Computed values

The (Al_B + C_B) complex in hexagonal boron nitride was studied in HSE06, where its net magnetic moment of the defect with charge +1 equals 0 Bohr magnetons, its net magnetic moment of the defect with charge 0 equals 1 Bohr magnetons and its net magnetic moment of the defect with charge -1 equals 0 Bohr magnetons.
Within HSE06, the (Cl_Te + Cl_Te) complex in zincblende cadmium telluride (F-43m, No. 216) (remark: the host may rearrange around Cl_Te–Cl_Te(0)) is found to have a net magnetic moment of the defect with charge 0 of 0 Bohr magnetons.
The (Y_Al + Y_Al) complex in wurtzite aluminum nitride was studied in HSE06, where its net magnetic moment of the defect with charge +1 equals 1 Bohr magnetons, its net magnetic moment of the defect with charge 0 equals 0 Bohr magnetons and its net magnetic moment of the defect with charge -1 equals 1 Bohr magnetons.
Within HSE06, Si on B's site next to a vacancy of B in cubic BAs (F-43m) is found to have a net magnetic moment of the defect with charge 0 of 2 Bohr magnetons, a net magnetic moment of the defect with charge -1 of 1 Bohr magnetons and a net magnetic moment of the defect with charge -2 of 0 Bohr magnetons.
Within HSE06, the (C_Si + Na_i) complex in silicon-I (remark: the host may rearrange around C_Si–Na_i(-1)) is found to have a net magnetic moment of the defect with charge -1 of 0 Bohr magnetons.
Within HSE06, the (Al_C + C_i) complex in carbon (Fd-3m, No. 227) is found to have a net magnetic moment of the defect with charge 0 of 1 Bohr magnetons and a net magnetic moment of the defect with charge -2 of 1 Bohr magnetons.
Within HSE06, the (F_O + F_O) complex in alpha-quartz germania is found to have a net magnetic moment of the defect with charge +2 of 0 Bohr magnetons, a net magnetic moment of the defect with charge 0 of 0 Bohr magnetons and a net magnetic moment of the defect with charge -2 of 0 Bohr magnetons.
B on C's site next to a vacancy of C in 4H-SiC (P63mc) was studied in HSE06, where its net magnetic moment of the defect with charge +1 equals 0 Bohr magnetons, its net magnetic moment of the defect with charge 0 equals 1 Bohr magnetons and its net magnetic moment of the defect with charge -1 equals 0 Bohr magnetons.
The (Mn_Ga + Ga_i) complex in wurtzite gallium nitride (P63mc, No. 186) was studied in HSE06 (remark: Mn_Ga–Ga_i(+1) has rearranged away from the named sites), where its net magnetic moment of the defect with charge +1 equals 4 Bohr magnetons.
The (Mg_Al + V_La) complex in rhombohedral perovskite LAO was studied in HSE06, where its net magnetic moment of the defect with charge -3 equals 1 Bohr magnetons and its net magnetic moment of the defect with charge -4 equals 0 Bohr magnetons.
The (Cl_O + Cl_O) complex in zincite (zinc oxide) was studied in HSE06, where its net magnetic moment of the defect with charge +2 equals 0 Bohr magnetons.
The (Ti_Hf + H_i) complex in o-hafnia (Pca21, No. 29) was studied in HSE06 (remark: some electrons of Ti_Hf–H_i(-6) may be the host's own; Ti_Hf–H_i(-6) may not be converged), where its net magnetic moment of the defect with charge -6 equals 1 Bohr magnetons.
The (Al_In + Zn_In) complex in c-indium(III) oxide was studied in HSE06, where its net magnetic moment of the defect with charge 0 equals 1 Bohr magnetons and its net magnetic moment of the defect with charge -1 equals 0 Bohr magnetons.
The (B_Ge + F_i) complex in zincblende Si0.5Ge0.5 (an ordered alloy) was studied in HSE06 (remark: B_Ge–F_i(0) can rearrange into a lower defect; B_Ge–F_i can rearrange into a lower defect), where its net magnetic moment of the defect with charge 0 equals 0 Bohr magnetons.
Within HSE06, the Ti_Hf defect in ordered Hf0.5Zr0.5O2 (Pc, No. 7) (an ordered alloy) is found to have a net magnetic moment of the defect with charge +1 of 1 Bohr magnetons, a net magnetic moment of the defect with charge 0 of 0 Bohr magnetons, a net magnetic moment of the defect with charge -1 of 1 Bohr magnetons and a net magnetic moment of the defect with charge -2 of 2 Bohr magnetons.
The (Si_Ga + Ti_Ga) complex in β-gallium(III) oxide was studied in HSE06, where its net magnetic moment of the defect with charge +2 equals 0 Bohr magnetons and its net magnetic moment of the defect with charge +1 equals 1 Bohr magnetons.